{"formula": "NaLa2NbO6", "sg": "R3", "case": "neutral Nb-on-La antisite (site 2 of 2), 30-atom cell", "xc": "HSE06 hybrid DFT", "mean radial shift ⟨Δr⟩ of the defect's first neighbours (negative if inward) [Å]": -0.288, "greatest distance moved by any host atom [Å]": 0.672}
{"formula": "NbMoS2Se2", "case": "Te substituting for S (next to 1 Mo and 2 Nb) in a sheet, 1 in 12", "xc": "DFT (PBEsol)", "remark": "doubtful", "workfunction [eV]": 5.5}